DFT results

With vdW-DF-C09, we obtain for tetragonal TaVPt2Al2 in P-4m2 (remark: without LO-TO splitting) a top zone-centre optical mode of 345 cm-1. With PET-MAD-S 1.6 (machine-learned potential), we obtain for orthorhombic NbAsS in Immm (cell parameters taken from NbPS) (remark: without LO-TO splitting) a top zone-centre optical mode of 409 cm-1.